When Fe₃GaSi₂ (space group No. 191) is calculated with r2SCAN meta-GGA, the elastic constant (C11) is 310 GPa, the elastic constant (C12) is 84.9 GPa, the elastic constant (C13) is 66.5 GPa, the elastic constant (C33) is 300 GPa and the elastic constant (C44) is 76.0 GPa.
We ran r²SCAN + spin-orbit coupling on ordered Hg₀.₂₅Cd₀.₇₅Se (space group No. 215) and found that its valence split off energy is 0.32 eV, its valence spin splitting is 3 meV and its conduction spin splitting is 0.00 meV.
We ran r²SCAN+rVV10 on Cs₂AgRuCl₆ (space group No. 164) and found that its site moments (Ag) is 0.04 μB and its site moments (Ru) is 0.75 μB.
When Ti₄TaN₄ (space group No. 87) is calculated with r2SCAN meta-GGA, the mean Bader charge (Ti) is 1.64 e, the mean Bader charge (Ta) is 0.95 e and the mean Bader charge (N) is -1.87 e.
When CaGe₂F₆ (space group No. 15) is calculated with r2SCAN meta-GGA, the elastic constant (C11) is 39.9 GPa, the elastic constant (C12) is 11.3 GPa, the elastic constant (C13) is -10.3 GPa, the elastic constant (C22) is 8.5 GPa, the elastic constant (C23) is -1.5 GPa and the elastic constant (C33) is 14.7 GPa.
When Al2TeO6 (space group P321) is calculated with r²SCAN shifted to the HSE06 gap, the onset of direct absorption at 1 per μm is 5.14 eV, the calculated onset above band gap is 0.07 eV, the onset of direct absorption at 10 per μm is 5.82 eV, the direct absorption at 589 nm is 0.00 per μm and the efficiency of an ideal solar cell 0.5 μm thick by direct absorption is 0.0 %.
When vanadium disilicide (space group No. 70) is calculated with r2SCAN meta-GGA, the states at the Fermi level per eV per atom of its element (V 3d) is 1.02 and the states at the Fermi level per eV per atom of its element (Si 3p) is 0.083.
We ran r²SCAN shifted to the HSE06 gap on ZnScRhO₄ (space group No. 74) and found that its calculated onset above band gap is 0.82 eV, its onset of direct absorption at 10 per μm is 3.80 eV, its direct absorption at 589 nm is 0.00 per μm and its efficiency of an ideal solar cell 0.5 μm thick by direct absorption is 1.5 %.
When MgIn₂Ga₆ (space group No. 191) is calculated with r2SCAN meta-GGA, the width of hyperbolic range is 0.00 eV and the mean interband ε2 from 800 to 2500 nm is 77.
When GeSi2As3 (space group C2/m) is calculated with r²SCAN+rVV10, the electron effective mass is 0.40 electron masses.
When C₁₉H₁₁Cl₂CuN₃OS₂ (space group No. 2) is calculated with r²SCAN+rVV10, the calculated band gap is 1.46 eV.
We ran r2SCAN meta-GGA on Cu(HSO4)2 (space group P21/c) and found that its nearest neighbours (H–O) is 1.00 Å, its nearest neighbours (S–O) is 1.45 Å and its nearest neighbours (Cu–O) is 1.95 Å.